ordered Sn0.5Ge0.5Se0.5Te0.5 in R3m, no. 160, (0 1 0) slab, 8.3 Å thick layer by HISS → ionization energy 5.07 eV